Simulation summary

gaseous Sb(OH)2⁺ (singlet, cation of: dihydroxoantimony) was studied in ωB97X-D3(BJ), where its Hirshfeld charge on the Sb atom equals 1.06 e, its least positive Hirshfeld charge on one hydroxo ligand equals -0.04 e and its most positive Hirshfeld charge on one hydroxo ligand equals -0.02 e.